Computed values

Q: What does rev-vdW-DF2 give for the band of the symmetric C-H stretch of CH3 bonded to C (one mode per cell) at the reacting site after the step O-H* + Ru(EtCp)(dmpd) → O-Ru(EtCp)* + Hdmpd (dmpd = 2,4-dimethylpentadienyl) on hydroxylated α-cristobalite SiO2(101) (single silanols, 4.9 OH/nm²) (A_cell = 1.6 nm²) (remark: the product may have lower forms)?
A: The bond length averaged over the stretching bonds is 1.102 angstrom.